First-principles data

HSE06 ΔSCF on r2SCAN+rVV10 geometries gives a C atom (in a molecule with no bond to the surface; bonded to O and 2 C; one of 2 alike) of intact adsorbed 2,2,6,6-tetramethyl-3,5-heptanedione (enol) on α-cristobalite SiO2 (101) with silanol number αOH = 4.9 nm⁻² (single silanols) (adsorbed at a surface density of 0.61 × 10¹⁴ per cm²) (remark: not checked against measurements) a core-level C 1s binding-energy shift (relative to C bonded to O and 2 C in gaseous Hthd, 1.32, 1.37 and 1.51 Å from its heavy neighbours) of 0.51 eV.